Computed values

compound; case; theory; remark; E_onset (O K-edge, σ = 0.25 Mb) [eV]; O K-edge absorption centroid position in the 528–548 eV window [eV]; location of the 1st of 2 maxima in the O K-edge absorption cross-section [eV]; E_peak (O K-edge XAS, 2nd of 2 peaks) [eV]
a-InGaZnO4 cooled at a rate of 3 × 10¹² K/s; O atom (neighbours Ga at 1.81 Å (which has 4 O), Ga at 1.82 Å (4 O), Zn at 2.01 Å (5 O)), non-defective cell, melt-quench realization 6, spectrum broadened by 1 eV, photon energies calibrated using the experimental ZnO peak; r²SCAN with a full core hole; "such values missed their lab check; a learned potential made the glass"; 532.56; 538.99; 535.4; 543.5